First-principles data

formula  symmetry  case  method  result
Ti2Mo2AlC3  P3m1  N substituting for C (site 6 of 6), 16.7% N  r2SCAN  unit-cell parameter a 3.038 angstrom; c-axis length 23.63 angstrom; average distance from the dopant site to its 6 nearest neighbors 2.196 angstrom; per-atom volume change ΔV/V<sub>0</sub> -0.190 %
Ru2Ni3Cu2  R3m  (11-20) surface, 6.4 Å film  r2SCAN  magnetic moment 0.32 Bohr magnetons per atom
In<sub>4</sub>AlP<sub>2</sub>Sb<sub>3</sub>  C2, No. 5  (100)-oriented surface, 19.5 Å film  PBEsol+D3  electron affinity 3.31 eV
ZrCuSi  Pnma, No. 62  -  TASK  N(E) within ~0.4 eV of E<sub>F</sub> 0.379 states/eV per atom